Computed values

Within DFT (r2SCAN), a neutral Al vacancy (VAl) (site 4 of 4) in Al2GaPSb2 (space group P1, no. 1) (pure-element reservoirs, 24-atom supercell) (remark: doubtful) is found to have an energy of formation of 3.0 eV.
Within vdW-DF-C09, a neutral Se vacancy (6-fold site) in CaY6Se8 (space group Fm-3m) (60-atom cell) (remark: doubtful) is found to have a density of electronic states g(E) within roughly 0.4 eV on either side of the Fermi level of 0.361 states/eV per atom.
Within DFT (LDA), Nb substituting for Ge in ilmenite-type MgGeO3 (space group R-3) (1 in 8) is found to have a M_tot per cell of 0.927 μ_B and a largest atomic spin magnetic moment of 0.365 μ_B.
Within DFT (PBEsol), the (110) GePtRh surface (space group F-43m, no. 216) (film thickness 6.1 Å) is found to have a density of electronic states g(E) within roughly 0.2 eV on either side of the Fermi level of 0.832 states/eV per atom.
Within DFT (r2SCAN), Cu6InSi (space group Pmm2, no. 25) is found to have a lattice parameter along the a axis of 4.165 Å, a lattice constant b of 5.415 Å and a lattice parameter c of 4.523 Å.
the (11-20) GeNiSr2 surface (space group R3m, no. 160) (film thickness 4.2 Å) was studied in DFT (r2SCAN), where its surface formation energy equals 0.7 J m-2.
Within HSEsol, the (110) Mg4NiRh surface (space group P4/mmm, no. 123) (film thickness 4.4 Å) is found to have a workfunction of 3.7 eV.
Within r²SCAN+D3(BJ), a Mg dopant on an Ag site (MgAg) (next to 8 Ag and 4 Ga) in Ag6AlGa (space group P4/mmm, no. 123) (1-in-24 replacement) is found to have a density of electronic states g(E) within roughly 0.4 eV on either side of the Fermi level of 0.286 states/eV per atom.